Calculated properties

C₂CaLiN in C2/m
functional: GGA-PBEsol
density: 2.29 g/cm³

LiNbS₂ in P6₃/mmc
functional: HSE06+D3
formation energy: -1.6 eV per atom

LiLuO₂ in I4₁/amd, neutral Li monovacancy, μ_Li at the Li-rich limit
functional: r²SCAN
formation energy: 3.8 eV

Li2HgS2 in P-4m2
functional: r²SCAN
volume: 20 Å³ per atom

Li₃Sb in Fm-3m
functional: HSEsol
calculated band gap: 1.2 eV
expt.: band gap 1.25 eV (β)

CsTeTl in Pnma
functional: GGA-PBE
volume: 46 Å³ per atom

FeO₅Sr₄ in Pmmn
functional: r2SCAN+U
calculated band gap: 2.5 eV

H₆La₂Ni in P3m1
functional: r²SCAN
magnetic moment: 0.0 μB per atom

FeO₄Rb₂ in Pnma
functional: r²SCAN
formation energy: -1.6 eV per atom

I₃KSn in P4/mbm
functional: r2SCAN+rVV10
density: 4.06 g/cm³
energy above competing phases: 51 meV/atom
cohesive energy: 2.67 eV/atom

ThHfN2 in Pnma
functional: r²SCAN
formation energy: -1.8 eV per atom

AgF₃Mn in Pm-3m, double counting: following, kelvin: 600
functional: PBEsol+DMFT at 600 K, paramagnetic
paramagnet's gap by DMFT: 2.3 eV
paramagnet's largest lasting local moment along one axis by DMFT: 4.9 μB
largest instantaneous local moment along one axis by DMFT: 4.90 μB

As₂Au₃Rb₃ in R-3m
functional: HSE
calculated band gap: 1.8 eV

B₂FeNiW₂ in Pmn2₁
functional: r²SCAN
formation energy: -0.3 eV per atom

LiAcTeF2 in R3m
functional: r²SCAN
electronic permittivity by r2SCAN: 4.37

Ni₂OsRe₂W in P2₁/m
functional: r²SCAN
formation energy: 0.0 eV per atom